DFT results

TaOsIr [Imm2] by DFT (r2SCAN) (remark: the magnetic order is undecided) → total magnetic moment per atom 0.06 μB per atom
orthorhombic barium manganese tantalum nitride BaMnTaN₃ [Pnma] by DFT (r2SCAN) → total magnetic moment per atom 0.00 μB per atom
orthorhombic indium tantalum fluoride InTaF₃ [Cmm2] by DFT (r2SCAN) (remark: the magnetic order is undecided) → total magnetic moment per atom 0.01 μB per atom
monoclinic vanadium gallium silicide VGaSi₂ [C2] by DFT (r2SCAN) (remark: the magnetic order is undecided) → total magnetic moment per atom 0.04 μB per atom
AgGa2As [Pmm2] by r2SCAN+rVV10 → total magnetic moment per atom 0.00 μB per atom
tetragonal calcium iridium oxide CaIr₂O₅ [P4₂/mnm] by DFT (r2SCAN) → total magnetic moment per atom 0.22 μB per atom
tetragonal lanthanum indium sulfide LaInS₂ [I4₁/amd] by optB86b-vdW → total magnetic moment per atom 0.00 μB per atom
monoclinic La-Cu-Au compound LaCu₂Au₄ [C2/c] by DFT (r2SCAN) → total magnetic moment per atom 0.00 μB per atom
trigonal HgC₆As [P3] by r2SCAN+rVV10 → total magnetic moment per atom 0.00 μB per atom
trigonal zinc gallium molybdenum oxide Zn₂GaMoO₅ [P3m1] by r2SCAN+U → total magnetic moment per atom 0.00 μB per atom
NbCr2C2 [R-3m] by DFT (r2SCAN) → total magnetic moment per atom 0.00 μB per atom
NiFeHfO5 [Pca21] by r2SCAN+U+rVV10 → total magnetic moment per atom 0.16 μB per atom